CaZrPt2As2 [P63/mmc]; r2SCAN; cell volume per atom: 19.8 Å^3/atom